Within rev-vdW-DF2, N2H4 on CH2CHCH2/Ru(0001) at a precoverage of 2.9 CH2CHCH2/nm² (simulation cell of 1.02 nm² in the surface plane) is found to have a net Bader charge on the adsorbate of 0.11 e, a work function change on adsorption of -0.70 eV and a highest harmonic wavenumber of the adsorbate of 3320 cm-1.
Within rev-vdW-DF2, atomic oxygen adsorbed on rhodium (111) with PF3 preadsorbed at 3.0 per nm² (simulation cell of 1.01 nm² in the surface plane) is found to have a net Bader charge on the adsorbate of -0.73 e, a work function change on adsorption of 0.06 eV and a highest harmonic wavenumber of the adsorbate of 493 cm-1.